Al3Sc [Pm-3m], Cr on Al's site at the antiphase boundary on (111), with a shift of 1/2[1-10]; r2SCAN; magnetic moment of Cr (on the site nearest the fault plane) 3.50 μB; magnetic moment of Cr (far from the fault) 3.57 μB